First-principles data

PBE gives ordered Mg0.25Cd0.25Hg0.25Zn0.25S in P3 (remark: doubtful: it includes the strain energy of another functional's geometry) a mixing energy relative to MgCd2ZnS4 and MgHg2ZnS4 in the P3m1 structure of 0.062 meV atom⁻¹.